Calculated properties

| Compound | Case | Method | Remark | Result |
|---|---|---|---|---|
| gas-phase dipolar dissociation e⁻ + BH(OH₂) → BH⁻ + H₂O⁺ + e⁻ | - | CCSD(T)//ωB97X-D3(BJ) | not checked against measurements; a structure keeps a stray imaginary mode; the neutral has a lower form | thermodynamic threshold energy at 0 K 12.65 eV |
| amorphous In-Zn-O with In:Zn = 1:5 | O atom (bonded to 4 Zn at 1.95 to 2.04 Å) (the higher in coupling of 2 such), pristine, quenched model 1 | r²SCAN with semicore states | such values missed their lab check; a learned potential made the glass | oxygen-17 quadrupolar coupling C_Q 2.77 MHz |